Simulation summary

r2SCAN+rVV10 predicts that a Hf atom (bonded to 4 N) of intact adsorbed Hf(NEt2)4 on bare Mo(110) (coverage 0.65 per nm²) has a shortest bond length Hf-N of 2.11 Å, a longest bond length Hf-N of 2.21 Å and a height above the adsorbate-free surface's top heavy atom of 2.7 Å.